{"compound": "AgGaGe5", "space_group": "P4/mmm, #123", "method": "PBEsol", "density of states within about 0.2 eV of the Fermi level [states/eV per atom]": 0.349}